{"formula": "SnGeS2Se2", "sg": "Pm", "case": "ultrathin sheet, number of layers: 2", "xc": "LDA", "remark": "doubtful", "ionization energy [eV]": 6.2}
{"formula": "(1 1 0) tetragonal AGS surface", "case": "film thickness 6.1 Å", "xc": "LDA", "ionization energy [eV]": 6.2}
{"formula": "(1 0 0) PbSnBa2O6 surface", "sg": "I4/m", "case": "film thickness 8.9 Å", "xc": "r2SCAN", "electron affinity [eV]": 5.3}
{"formula": "sodium yttrium chloride (Na3YCl6)", "sg": "R-3", "case": "(11-20) surface, film thickness 10.5 Å", "xc": "PBE", "ionization energy [eV]": 6.9}
{"formula": "CdZn3S2SeTe", "sg": "Cm", "xc": "LDA", "remark": "doubtful: it includes the strain energy of another functional's geometry", "energy of mixing from Cd4S2SeTe and Zn4S2SeTe in the Pm structure [meV/atom]": 15.00}
{"formula": "TlCu2Te2", "sg": "I4/mmm", "case": "neutral vacancy on the Tl sublattice (V_Tl), pure-element reservoirs, 25-atom supercell", "xc": "BLYP", "remark": "doubtful: it includes the strain energy of another functional's geometry", "formation energy [eV]": 0.0}
{"formula": "Y2ScAlO6", "sg": "P-6m2", "case": "(11-20) surface, 5.3 Å film", "xc": "r2SCAN", "ionization energy [eV]": 5.0}
{"formula": "InSc5N6", "sg": "P2/m", "case": "neutral vacancy on the Sc sublattice (V_Sc) (site 2 of 3), 24-atom simulation cell", "xc": "r2SCAN", "remark": "doubtful: the moment doesn't fit the electron count, so bands are partly filled on this k-mesh", "net spin moment of the cell [μB]": 2.822, "largest spin moment on one atom [μB]": 0.459}